[rVV10] MnSbS3 (space group R-3): formation energy = -0.47 eV per atom
[PET-OMat-S (machine-learned potential)] CaCu5-type Ir5Th: formation energy = -0.43 eV per atom